First-principles data

atomic H adsorbed on Al/Rh-terminated RhAl(110) precovered with 3.0 CH$_{2}$CHCH$_{2}$ per nm², in-plane cell area 1.01 nm²
functional: rev-vdW-DF2
smallest bond length between H of the adsorbate and Rh of the surface: 1.88 Å
smallest bond length between H of the adsorbate and Al of the surface: 1.96 Å